Computed values

formula, case, functional, remark, result
beta-molybdenum disilicide, "P_i, in the growth that favours it most, with chemical potentials relative to the elements of -0.27 eV for P", r2SCAN with HSE06 band edges, an unsure finite-size correction; a lower state may be missing; not checked against measurements, energy of formation for net charge +3 with the electron chemical potential at the VBM 7.21 eV; energy of formation for net charge +2 with the electron chemical potential at the VBM 7.43 eV; energy of formation for net charge +1 with the electron chemical potential at the VBM 7.22 eV; energy of formation for net charge 0 with the electron chemical potential at the VBM 7.58 eV
amorphous indium gallium zinc oxide with an atomic ratio of In:Ga:Zn = 2:3:1, "O atom (bonded to 3 Ga and 1 Zn; 3.61 Å from the defect) at an O vacancy with one H 2.9 Å away (charge -1; as H on metal; the missing O was bonded to 1 In and 2 Ga; the metals nearest to the vacant site are Ga at 1.4 Å, Ga at 1.6 Å, In at 2.2 Å, Ga at 2.8 Å and Ga at 3.5 Å)", HSE06 on r2SCAN geometries, "such values missed their lab check; a learned potential made the glass; metals trap two of the electrons, and in HSE06 such forms are almost never as stable as charge +1", oxygen-17 quadrupolar coupling C_Q 2.06 MHz
surface reaction CH2* + O* ⟶ CH* + OH* on the Ir(100) slab, -, harmonic transition-state theory on optB88-vdW//rev-vdW-DF2, the same calculation in rev-vdW-DF2 missed its lab check on barriers; a lower minimum lies just before the saddle, "common logarithm of the rate constant of the forward reaction in s⁻¹ per site, at 200 °C and unit coverages 7.7; common logarithm of the rate constant of the forward reaction in s⁻¹ per site, at 300 °C and unit coverages 8.5; common logarithm of the rate constant of the forward reaction in s⁻¹ per site, at 400 °C and unit coverages 9.1"
amorphous In-Zn-O with In:Zn = 1:5, "Zn atom (bonded to 4 O; 2.49 Å from the defect) at an O vacancy (charge 0; the missing O was bonded to 2 In and 2 Zn; nearest metals In at 1.5 Å, Zn at 2.0 Å, In at 2.5 Å, Zn at 2.5 Å and Zn at 3.3 Å)", HSE06 on r2SCAN geometries, such values missed their lab check; a learned potential made the glass; includes a lasting rearrangement of the glass, nuclear quadrupole coupling constant C_Q of ⁶⁷Zn 34.4 MHz